Simulation summary

According to sX-LDA, the InCdCsP2(1 0 0) surface (C2/m) (20.5 Å thick film) has a calculated band gap of 0.92 eV.